Simulation summary

Intact adsorbed AlCl3 on surface-fluorinated monoclinic HfO2(001) bearing 7.6 bridging fluorine atoms per square nanometer (at a coverage of 0.95/nm²) was studied in r2SCAN on r2SCAN+rVV10 geometries (remark: one of several forms of this termination; the surface is metastable, as it has a lower form), where its shift of the vacuum level by the adsorbate (relative to the adsorbate-free surface) equals 0.57 eV.